{"compound": "Al3Ga4N7", "space_group": "R3m", "system": "C on the N site (C_N) (site 7 of 7), x_C = 14.3%", "method": "vdW-DF-cx", "remark": "doubtful", "net μ_spin per cell [μB]": 0.200, "max. atomic spin moment ms [μB]": 0.146}
{"compound": "AlCr2O6Sc", "space_group": "R3", "system": "neutral Sc vacancy (V_Sc), 40-atom supercell", "method": "MGGAC", "net μ_spin per cell [μB]": 21, "max. atomic spin moment ms [μB]": 2.877}
{"compound": "GeLaPt2(100) slab", "space_group": "Pnma", "system": "film 11.4 angstroms in thickness", "method": "optB88-vdW", "D(E) averaged from about 0.2 eV below to about 0.2 eV above EF [states/eV per atom]": 0.557}
{"compound": "As4Cu3NiSr2", "space_group": "P-4m2", "method": "BEEF-vdW", "D(E) averaged from about 0.4 eV below to about 0.4 eV above EF [states/eV per atom]": 0.425}
{"compound": "YBiSb4O8BrCl", "space_group": "I4mm", "method": "TPSS", "hole effective mass (harmonic mean over directions) [mₑ]": 0.748, "formation energy referenced to the I4/mmm phases of Bi2Sb4O8BrCl and Y2Sb4O8BrCl [meV atom⁻¹]": 2.629}
{"compound": "AlC2GeTi4", "space_group": "P-6m2", "system": "neutral Al vacancy (V_Al), 32-atom simulation cell, with respect to the elemental phases", "method": "r2SCAN+rVV10", "remark": "doubtful: it includes the strain energy of another functional's geometry", "energy of formation [eV]": 3.26}
{"compound": "InTi3", "space_group": "I4/mmm", "method": "vdW-DF3-opt2", "D(E) averaged from about 0.2 eV below to about 0.2 eV above EF [states/eV per atom]": 0.980, "mean Fermi velocity ⟨vF⟩ [10⁵ m/s]": 2.375}
{"compound": "SrS3 (strontium trisulfide)", "space_group": "P-421m", "system": "(100)-oriented surface, film 6.7 angstroms in thickness", "method": "evGW0@PBEsol", "computed energy gap [eV]": 3.78}
{"compound": "Au2RhSr8(010) slab", "space_group": "C2/m", "system": "film 9.6 angstroms in thickness", "method": "r2SCAN+SOC", "D(E) averaged from about 0.2 eV below to about 0.2 eV above EF [states/eV per atom]": 0.580}
{"compound": "FeHfZn4", "space_group": "F-43m", "system": "Ta on the Hf site (Ta_Hf), substituted fraction x = 1/4", "method": "r2SCAN+rVV10", "remark": "doubtful: the moment doesn't fit the electron count, so bands are partly filled on this k-mesh", "net μ_spin per cell [μB]": 5.593, "max. atomic spin moment ms [μB]": 2.571}
{"compound": "Ag2HgGeS2Se2", "space_group": "Fmm2", "system": "(110) surface, 8.6 Å film", "method": "DFT (r2SCAN)", "VBM depth below vacuum [eV]": 5.96}
{"compound": "MgScSe2", "space_group": "P-3m1", "method": "DFT (r2SCAN)", "cell parameter a [angstrom]": 3.855, "lattice parameter c [angstrom]": 19.06}
{"compound": "CuHgInTe3", "space_group": "Cm", "method": "DFT-PBEsol", "atomic volume [Å3/atom]": 31.1}
{"compound": "Y8C3NS4", "space_group": "R-3m", "system": "Te substituting for S (site 2 of 2), 1 in 8", "method": "r2SCAN+rVV10+SOC", "remark": "doubtful: it includes the strain energy of another functional's geometry", "substitutional energy [eV]": 2.72}
{"compound": "AgCoZr4", "space_group": "P4/mcc", "system": "Hf on the Zr site (Hf_Zr), substituted fraction x = 1/16", "method": "hybrid DFT (HSE06)", "substitutional energy [eV]": 0.01}
{"compound": "KPtRbTe2(100) slab", "space_group": "Imm2", "system": "film 4.0 angstroms in thickness", "method": "TM", "remark": "doubtful: it includes the strain energy of another functional's geometry", "specific surface energy [J m-2]": 0.59}
{"compound": "ordered Ta0.375Nb0.625As0.375P0.625", "space_group": "Cm", "system": "neutral Nb vacancy (V_Nb) (next to 4 As and 2 P), 32-atom simulation cell, with respect to the elemental phases", "method": "hybrid DFT (HSE06)", "remark": "doubtful: it includes the strain energy of another functional's geometry", "energy of formation [eV]": 4.47}
{"compound": "Cl2Cu2O", "space_group": "Fddd", "method": "DFT (LDA)", "D(E) averaged from about 0.4 eV below to about 0.4 eV above EF [states/eV per atom]": 0.698}
{"compound": "B4Ta3W3", "space_group": "C2", "system": "neutral B vacancy (V_B) (site 2 of 3), 30-atom supercell", "method": "r2SCAN+rVV10", "D(E) averaged from about 0.4 eV below to about 0.4 eV above EF [states/eV per atom]": 0.281}
{"compound": "CuIn2Pd3", "space_group": "P4/mmm", "method": "DFT-PBEsol", "D(E) averaged from about 0.2 eV below to about 0.2 eV above EF [states/eV per atom]": 0.387}
{"compound": "A15 InNb3", "method": "DFT-PBEsol", "D(E) averaged from about 0.4 eV below to about 0.4 eV above EF [states/eV per atom]": 1.310}
{"compound": "FePd3", "space_group": "I4/mmm", "system": "neutral Fe vacancy (V_Fe), supercell of 32 atoms, under iron-rich conditions", "method": "DFT-PBEsol", "energy of formation [eV]": 1.87}
{"compound": "MgNi2Zr", "system": "thin film exposing the (110) face, ~9 Å thick, outermost Mg replaced by In", "method": "DFT-PBEsol", "work function φ [eV]": 4.01}
{"compound": "AgCo3Ni2(11-20) slab", "space_group": "P-6m2", "system": "film 7.6 angstroms in thickness", "method": "BEEF-vdW", "computed energy gap [eV]": 0.00}